A Se atom occupying a S lattice site (4-fold site) in S3TiV (space group P21/m) (1 in 18) was studied in PET-OMat-S (machine-learned potential), where its substitutional energy equals 0.5 eV.